First-principles data

When the barium lanthanum gallium arsenide BaLa2Ga2As4 in Pc, #7 is calculated with r²SCAN, the net spin moment is 0.00 μ_B/atom.
When ScNiZn3Bi4 intermetallic in P21/m, #11 is calculated with r²SCAN+rVV10, the net spin moment is 0.00 μ_B/atom.
When SiO2 in C2 is calculated with r²SCAN, the net spin moment is 0.00 μ_B/atom.
When the copper manganese gallium oxide Cu2Mn3GaO8 in P43212, #96 is calculated with r²SCAN+rVV10 (remark: the magnetic order is undecided), the net spin moment is 0.00 μ_B/atom.
We ran r²SCAN on Zn4HfN4 in C2/c and found that its net spin moment is 0.00 μ_B/atom.
We ran r²SCAN+rVV10 on the magnesium zirconium telluride MgZrTe3 in Fddd, #70 and found that its net spin moment is 0.00 μ_B/atom.
We ran r²SCAN+rVV10 on Cr4Sb2P3 in C2/m and found that its net spin moment is 0.00 μ_B/atom.
We ran r²SCAN+rVV10 on the zirconium tantalum vanadium oxide ZrTaVO7 in P2/c, #13 and found that its net spin moment is 0.00 μ_B/atom.
When MoMn intermetallic in Fd-3m, #227 is calculated with r²SCAN, the net spin moment is 0.00 μ_B/atom.
When the yttrium cobalt silicide YCo3Si in P4/nmm, #129 is calculated with r²SCAN (remark: the magnetic order is undecided), the net spin moment is 0.59 μ_B/atom.
When Sr3Mo2Al3 intermetallic in P4/nmm, #129 is calculated with r²SCAN (remark: the magnetic order is undecided), the net spin moment is 0.04 μ_B/atom.
We ran r²SCAN on the niobium copper boride Nb5CuB3 in Pmc21, #26 and found that its net spin moment is 0.00 μ_B/atom.